According to harmonic transition-state theory on optB88-vdW//rev-vdW-DF2, the reaction EtCpH* → (EtCp)* + H* on Ru(10-15) (EtCpH: 1-ethylcyclopentadiene) (remark: the same calculation in rev-vdW-DF2 missed its lab check on barriers) has a log10 of the forward rate constant in s⁻¹ at 200 °C of 8.1, a log10 of the forward rate constant in s⁻¹ at 300 °C of 9.0, a log10 of the forward rate constant in s⁻¹ at 400 °C of 9.7, a 300 °C reverse rate constant per site at unit coverages, log10(k/s⁻¹) of 4.7 and a log10 of the reaction probability per incident gas molecule at 300 °C of 0.0.

According to harmonic transition-state theory on optB88-vdW//rev-vdW-DF2, the reaction MoCp2* + O* → Mo(cyclo[CCHCHCHCH])(Cp)* + OH* on Mo(321) (remark: the same calculation in rev-vdW-DF2 missed its lab check on barriers; the barrier may be far too high, as the path may not begin at the reactant's lowest pose) has a log10 k_fwd (s⁻¹ per site, unit coverages) at 200 °C of -4.3, a log10 k_fwd (s⁻¹ per site, unit coverages) at 300 °C of -1.4, a log10 k_fwd (s⁻¹ per site, unit coverages) at 400 °C of 0.7 and a 300 °C reverse rate constant per site at unit coverages, log10(k/s⁻¹) of -1.1.